Simulation summary

crystal  space group  case  method  EA [eV]  lab value
cubic cadmium telluride(110) surface  No. 216  11.5 Å thick film  HSE06@PBE  3.58  CdTe (zinc blende, F-43m): electron affinity = 4.28 eV (300 K)